{"formula": "MgS₂O₇", "sg": "P1̄", "xc": "HSE", "calculated least direct gap [eV]": 7.94, "density [g/cm³]": 2.42, "energy above competing phases [meV/atom]": -81}